DFT results

1. Co1 Ni1 Pt4 [P4/nmm]: hybrid DFT (HSE06) calculated band-gap energy 0.00 eV
2. Be4 Fe1 Pb1 [F-43m]: BEEF-vdW calculated band-gap energy 0.00 eV
3. Sb1 Sc1 Se3 [P2<sub>1</sub>/m], under biaxial strain of -0.8% in the (001) plane: rVV10 calculated band-gap energy 0.66 eV
4. Fe3 Ni4 Pt1 [C2/m]: hybrid DFT (HSE06) calculated band-gap energy 0.00 eV
5. B1 In4 P5 [I-4m2]: optB88-vdW calculated band-gap energy 0.25 eV
6. Hf3 S8 Zr1 [R-3m]: rev-vdW-DF2 calculated band-gap energy 0.79 eV
7. Ga1 N1 Sn3 [Cmcm]: DFT (r2SCAN) calculated band-gap energy 0.00 eV
8. As1 Ga1 Si1 Sr2 [P2<sub>1</sub>/m]: HSEsol calculated band-gap energy 0.31 eV
9. Pt1 Ru2 Ti1 [P4/mmm]: DFT (LDA) calculated band-gap energy 0.00 eV
10. Cr2 Hf1 N5 Ti2 [R3m], under biaxial strain of +2.4% in the (0001) plane: DFT (LDA) calculated band-gap energy 0.00 eV
11. Ge1 O3 Ti1 [P4mm], at 16 GPa: hybrid DFT (HSE06) calculated band-gap energy 2.57 eV
12. LuCuCdAs2 [P3m1], on the lattice of LuCuZnAs2: DFT (r2SCAN) calculated band-gap energy 0.25 eV
13. Ni1 O6 Sr1 Ta1 Y1 [F-43m]: B3LYP calculated band-gap energy 3.68 eV
14. SiO<sub>2</sub> (silicon dioxide) [P6<sub>2</sub>22], uniaxially strained by -2.4% along [0001]: hybrid DFT (HSE06) calculated band-gap energy 7.52 eV [lab value: unstrained SiO2 (quartz, P3121): band gap 9.0 eV (approximate)]
15. C2 Sn1 Ta4 Zn1 [P-6m2], lattice parameters set to Ta<sub>4</sub>ZnGaC<sub>2</sub> values: DFT (r2SCAN) calculated band-gap energy 0.00 eV
16. Ba6MoW3O18 [R3]: hybrid DFT (HSE06) calculated band-gap energy 4.52 eV